Computed values

Nb4S3Se5 (P3m1) / GFN1-xTB (tight binding) (remark: doubtful: it relaxed to a cell whose proportions differ from the given one's by over 8%) / lowest optical phonon at the zone centre (negative if imaginary): -41.56 cm⁻¹
MgZnS2 (R3m) / DFT-r2SCAN / volume: 21.0 Å³/atom